Computed values

tetragonal MgSn₅O₆ (P4mm), +3% (001) biaxial strain / rev-vdW-DF2 / total energy per atom referenced to zero strain: 15.03 meV/atom / average in-plane stress (tensile positive): 4.437 GPa
orthorhombic ScInGaN₃ (Imm2), +2.4% (001) biaxial strain / DFT (PBEsol) / total energy per atom referenced to zero strain: 7.015 meV/atom / average in-plane stress (tensile positive): 3.380 GPa
rhombohedral La₂LuAlO₆ (R3̄), -2.25% biaxial (0001) strain at constant perpendicular cell length / DFT (PBE) / total energy per atom referenced to zero strain: 17.52 meV/atom / average in-plane stress (tensile positive): -9.828 GPa
rhombohedral YCo₃ (R3̄m), -1.6% (0001) biaxial strain / PET-OMat-S (machine-learned potential) / total energy per atom referenced to zero strain: 4.581 meV/atom / average in-plane stress (tensile positive): -3.382 GPa
zinc-blende CdS, +0.75% (111) biaxial strain / Stillinger-Weber (force field) / total energy per atom referenced to zero strain: 1.192 meV/atom / average in-plane stress (tensile positive): 1.015 GPa
trigonal ordered GaTe₀.₂₅Se₀.₇₅ (P3m1), -2.25% [11̄00] uniaxial strain, lateral dimensions fixed / PET-OMAD-S+D3(BJ) (machine-learned potential) / total energy per atom referenced to zero strain: 3.483 meV/atom / uniaxial stress σ (positive in tension): -2.121 GPa
1T-SnS₂, -2.4% biaxial (0001) strain at constant perpendicular cell length / PET-OMAD-S+D3(BJ) (machine-learned potential) / total energy per atom referenced to zero strain: 13.62 meV/atom / average in-plane stress (tensile positive): -4.593 GPa
monoclinic ordered In₀.₇₅Al₀.₂₅N (Cm), -1.5% (001) biaxial strain / GFN1-xTB (tight binding) / total energy per atom referenced to zero strain: 2.690 meV/atom / average in-plane stress (tensile positive): -1.829 GPa
tetragonal CoAgAl₂ (P4/mmm), +2% axial strain in the [001] direction / MACE-MPA-0 (machine-learned potential) / total energy per atom referenced to zero strain: 0.952 meV/atom / uniaxial stress σ (positive in tension): 1.074 GPa
orthorhombic ordered Ga₀.₅Al₀.₂₅In₀.₂₅Sb (Pmm2), +4.5% [010] uniaxial strain, lateral dimensions fixed / PET-OMat-S (machine-learned potential) / total energy per atom referenced to zero strain: 14.60 meV/atom / uniaxial stress σ (positive in tension): 3.147 GPa
monoclinic PtNi₅ (P2/m), +2.25% [010] uniaxial strain, lateral dimensions fixed / MEAM (force field) / total energy per atom referenced to zero strain: 6.321 meV/atom / uniaxial stress σ (positive in tension): 7.347 GPa
orthorhombic TiMo (Cmmm), -2.4% [010] uniaxial strain, lateral dimensions fixed / SevenNet-l3i5 (machine-learned potential) / total energy per atom referenced to zero strain: 7.345 meV/atom / uniaxial stress σ (positive in tension): -6.231 GPa